Compound  Symmetry  Theory  Intrinsic London penetration depth [nm]  ξ_clean (r²SCAN, incl. spin-orbit coupling correction, if any) [nm]  λep⟨(ħω)²⟩ in r²SCAN, including any correction for spin–orbit coupling [meV²]  α²F-weighted log-average phonon energy from r2SCAN, including any correction for SOC [meV]
Sc3AlO  Pm-3m  r²SCAN  62.8  684  368  25.2
V2AlC MAX phase  P6_3/mmc  r²SCAN  56  1680  643  33.2